Q: What does r2SCAN on HSE06 geometries give for substitutional N neighboring substitutional In in Ge (germanium) (experimental lattice constants, -1 charge state, S = 1/2, approximate C_3v symmetry) (remark: the cell is far too small for this state; sensitive to the k-mesh)?
A: The net spin magnetization summed over all Ge sites is 0.92 electrons, the net spin magnetization summed over all In sites is 0.02 electrons and the net spin magnetization summed over all N sites is 0.06 electrons.